Simulation summary

non-crystalline SiO₂ with 4.1 surface OH groups per square nanometer, reaction [C8H11O2Si]* + Ru(tmm)(CO)3 → [C8H11O2Si]Ru(tmm)(CO)2* + CO (Ru(tmm)(CO)3 = tricarbonyl(trimethylenemethane)ruthenium) at a full inhibitor layer of trimethoxy(phenyl)silane (bound by SiPh(OMe)3 + H* → SiC8H11O2* + CH4O; 2.1 per nm²), less one molecule per cell,, 1.45 nm² of surface per supercell
functional: ωB97M-V//r2SCAN+rVV10
remark: not checked against measurements; one patch of a glass that a learned potential made; the reference layer relaxed to a lower form; the separated products may be too high; the slab has a lower form
reaction energy (from the separated reactants to the separated products): 0.96 eV

the reaction CCH2CH2CCCH2CHC* → CCH2CH2CCCHCHC* + H* on Ir(111)
functional: optB88-vdW//rev-vdW-DF2
remark: not checked against measurements
reaction energy (each species adsorbed separately): 0.02 eV

the reaction CCHCHCC(CHC)CHO* → CCHCCHO* + CCHCHC* on Ru(10-15)
functional: r2SCAN+rVV10//rev-vdW-DF2
remark: not checked against measurements
reaction energy (each species adsorbed separately): -0.79 eV

Langmuir–Hinshelwood reaction of Rh(acac)2 with atomic oxygen to give Rh(CH₃C(O)CHC(CH₂)O)(acac)* and OH* on the Rh(111) facet, acac: acetylacetonate
functional: optB88-vdW//rev-vdW-DF2
remark: this method puts whole depositions too far uphill
reaction energy (each species adsorbed separately): -0.10 eV

bare Mo(110), reaction MoCl5 → MoCl5* (between the inhibitors) at a full inhibitor layer of butanal (bound by butanal → C4H7O* + ½ H2; 5.9 per nm²), 1.54 nm² cell
functional: r2SCAN+rVV10
remark: not checked against measurements; the inhibitors move aside, over an unknown barrier
reaction energy (from the separated reactants to the adsorbed products): -2.20 eV

the reaction Mo(OH)* + H* → Mo* + H2O* on Mo/Si-terminated tetragonal MoSi2(110)
functional: optB88-vdW//rev-vdW-DF2
remark: this method puts whole depositions too far uphill
reaction energy (each species adsorbed separately): 1.05 eV